Calculated properties

crystal; space group; method; compound E_f per Cd atom (RPA) [eV]
ZrCd; P4/nmm; derived from the RPA on formation and cohesion (on PBEsol's orbitals); -0.27